At the DFT (r2SCAN) level, BaGa$_3$Ni$_5$ (P$\bar{6}$m2) shows a B$_0$ of 103 GPa.

According to DFT (r2SCAN), KO$_4$Sc$_2$Ti (R$\bar{3}$m) (spin-unpolarized) has a V/N of 12 Å^3/atom.

According to DFT (r2SCAN), Ta2Mo16H3Te24 (P-1) has a shear modulus G of 18 GPa and a modulus of elasticity in tension of 46 GPa.

At the DFT (r2SCAN) level, LaO$_4$Y$_2$ (R$\bar{3}$m) shows a shear modulus G of 53 GPa and a modulus of elasticity in tension of 141 GPa.

At the r²SCAN+rVV10 level, the (310) face of HgMg$_2$Te$_3$ (Cmc2$_1$) shows a specific surface energy of 0.3 J/m2.

According to DFT (r2SCAN), the (111) face of CuGaNi$_2$Zn$_2$ (P4/mmm) (spin-unpolarized) has a specific surface energy of 1.5 J/m2.

At the r²SCAN+rVV10 level, rock-salt zirconium carbide (Fm$\bar{3}$m) shows a B$_0$ of 234 GPa. As measured, ZrC (Fm-3m) has a bulk modulus of 206 GPa (298 K).

According to DFT (r2SCAN), Bi$_2$Ca$_2$Mg$_2$O$_9$ (P$\bar{3}$c1) has a total magnetic moment per atom of 0.0 μB/atom.